First-principles data

reaction AlH(CH₃)₂I* + Cu* → Al(CH₃)₂I* + CuH* on Al/Cu-terminated η2-CuAl(001) (axes b < c < a) by harmonic transition-state theory on RPBE//rev-vdW-DF2 (remark: the saddle is only one stage's, and another may be higher; the barrier may be too low, as DFT didn't follow the whole path; DFT didn't follow the whole path) → common logarithm of the rate constant of the forward reaction in s⁻¹ per site, at 200 °C and unit coverages 10.2, common logarithm of the rate constant of the forward reaction in s⁻¹ per site, at 300 °C and unit coverages 10.5, common logarithm of the rate constant of the forward reaction in s⁻¹ per site, at 400 °C and unit coverages 10.7, log10 of the backward rate constant in site⁻¹ s⁻¹ at 300 °C and unit coverages 8.2
amorphous ternary oxide containing indium and zinc in a mole ratio of 1 to 5, O atom (of a hydroxyl; neighbours Zn at 1.94 Å (which has 4 O), Zn at 1.97 Å (4 O), Zn at 2.40 Å (4 O); H at 1.014 Å; 1.01 Å from the defect) at interstitial H (charge +1; as a hydroxyl; nearest metals Zn at 2.3 Å, Zn at 2.4 Å, Zn at 2.5 Å, Zn at 2.6 Å and Zn at 3.1 Å) by r2SCAN with a full core hole (remark: such values missed their lab check; a learned potential made the glass) → O K-edge onset energy relative to that of the same atom in the defect-free cell 1.21 eV, O K-edge XAS spectral centroid relative to that of the same atom in the absence of the defect 0.86 eV